Computed values

r2SCAN gives Sb substituting for Hf in HfVS4 [P-3m1] (1 in 6) a D(E) averaged from about 0.4 eV below to about 0.4 eV above EF of 0.424 states/eV per atom, a spin polarization P close to the Fermi level of 77.39 %, a net magnetic moment of the simulation cell (spin only) of 6.12 μB and a largest single-site spin moment (m_max) of 1.310 μB. rMS-RPBEl gives Co incorporated on the Ti sublattice in MAX-phase AlTi2N (1/16 substitution) a D(E) averaged from about 0.4 eV below to about 0.4 eV above EF of 0.409 states/eV per atom, a spin polarization P close to the Fermi level of 0.35 %, a net magnetic moment of the simulation cell (spin only) of 1.834 μB and a largest single-site spin moment (m_max) of 1.504 μB. optPBE-vdW predicts that Lu substituting for Ir in IrSn [P-3m1] (1 in 18) has a D(E) averaged from about 0.4 eV below to about 0.4 eV above EF of 0.441 states/eV per atom. PBEsol gives Ag substituting for Ru in LaYRuPd [F-43m] (1 in 8) a D(E) averaged from about 0.4 eV below to about 0.4 eV above EF of 0.536 states/eV per atom. HSEsol gives Pt substituting for Pd in ScPd2Zn3 [P6/mmm] (8.33% Pt) a D(E) averaged from about 0.4 eV below to about 0.4 eV above EF of 0.435 states/eV per atom. optB88-vdW gives Sc substituting for Nb (14-fold site) in Nb4W2Mo3 [P-3m1] (1 in 16) (remark: doubtful: the average over energy may be far from the value at the Fermi level itself, and can even change the other way) a D(E) averaged from about 0.4 eV below to about 0.4 eV above EF of 0.668 states/eV per atom. PBEsol predicts that Ni incorporated on the Au sublattice in Rh3AuZn4 intermetallic [Pmmm, no. 47] (1/4 substitution) has a D(E) averaged from about 0.4 eV below to about 0.4 eV above EF of 0.426 states/eV per atom. HSE06 predicts that a neutral In-on-Au antisite in SrAu2In intermetallic [P6_3/mmc, no. 194] (cell size N_atoms = 32) has a D(E) averaged from about 0.4 eV below to about 0.4 eV above EF of 0.379 states/eV per atom.